1. orthorhombic (oIII, Pca2_1) ZrO2 with 1.56% of its oxygen sites left vacant without charge compensation, film normal (001), +2% biaxial strain, Zr32O63 supercell, collective polarization reversal by polar-spacer layer role swap: HSE06 on r²SCAN+rVV10 geometries calculated electronic band gap (at the transition state) 2.08 eV
2. monoclinic (P21/c) Hf0.5Zr0.5O2 with Pr on 6.25% of the cation sites and compensating vacancies on 1.56% of the O sites, stress-free, one quasi-random Hf15Zr15Pr2O63 cell: HSE06 (remark: not checked against measurements; 4f levels left out) calculated electronic band gap (counting any defect levels) 5.20 eV
3. polar orthorhombic Hf0.5Zr0.5O2 (space group 29) with a cation-site Ce fraction of 12.5%, (111) film, +2% biaxial strain, Hf14Zr14Ce4O64 SQS cell, homogeneous polarization switching with polar and spacer layers interchanged: HSE06 on r²SCAN+rVV10 geometries (remark: the band's highest image may be no saddle; another path to the same state is lower) calculated electronic band gap (at the transition state) 3.98 eV
4. La/V co-doped tetragonal ZrO2 (P42/nmc) with 9.38% La and 9.38% V on the cation sites, fully relaxed Zr26La3V3O64 supercell, one special quasi-random structure: HSE06 on r²SCAN+rVV10 geometries (remark: not checked against measurements; the tetragonal cell is distorted, and is tetragonal only on average) calculated electronic band gap (counting any defect levels) 3.73 eV
5. monolayer SnS2 on a polar monolayer of CuBiP2S6, √3×√3 on 1×1 cells, rotated by 30°, the polar layer strained to fit, the polar layer's dipole away from SnS2, which lies on its side without the Cu: HSE06 on r²SCAN+rVV10 geometries (remark: not checked against measurements) calculated electronic band gap 1.90 eV
6. tetragonal ZrO2:Ti (P42/nmc, Ti at 12.5% of cations), on a (111) polar-phase template at 0% epitaxial strain, in its own energetically favored orientation, one Zr28Ti4O64 quasirandom configuration: PBEsol (remark: not checked against measurements) calculated electronic band gap (counting any defect levels) 3.16 eV
7. planar-constrained hexagonal h-AlN with 16.7% of the cations replaced by Ca and 16.7% by Ti, epitaxially strained to the (0001) plane of the wurtzite phase at +1% biaxial strain, single Al32Ca8Ti8N48 SQS: LDA (remark: the same calculation in HSE06 missed its lab check) calculated electronic band gap (counting any defect levels) 0.42 eV
8. 2D PbSe (monolayer, SnS prototype), polar initial guess, then relaxed: r²SCAN+rVV10 (remark: not checked against measurements; it has no polar well) calculated electronic band gap 1.66 eV
9. zb-AlN:Be,Ti with Be on 8.33% and Ti on 8.33% of cation sites, fully relaxed Al40Be4Ti4N48 supercell, one special quasi-random structure: HSE06 on r²SCAN+rVV10 geometries (remark: this method missed its lab check) calculated electronic band gap (counting any defect levels) 3.43 eV
10. bilayer of WSiGeN4 (N-Si-N-W-N-Ge-N from the bottom) on WSiGeN4 (N-Ge-N-W-N-Si-N from the bottom) in AbBcBbA BaAcAaB stacking, registry given bottom first, anions in caps: HSE06 on r²SCAN+rVV10 geometries (remark: not checked against measurements) calculated electronic band gap 2.17 eV
11. polar orthorhombic (Pca21) ZrO2 with Sc on 12.5% of the cation sites and compensating vacancies on 3.12% of the O sites, (001) film at +2% biaxial strain, one quasi-random Zr28Sc4O62 cell, uniform polarization reversal with the polar and spacer layers swapping roles: HSE06 on r²SCAN+rVV10 geometries (remark: the polar phase is strongly distorted) calculated electronic band gap (at the transition state) 5.29 eV
12. Al/V co-substituted Pca2₁ HfO2 (Al on 3.12% of cation sites, V on 3.12% of cation sites), zero stress, single Hf30AlVO64 SQS, lowest-energy unconstrained switching path found, 32 f.u. reversed: HSE06 on r²SCAN+rVV10 geometries calculated electronic band gap (at the transition state) 3.77 eV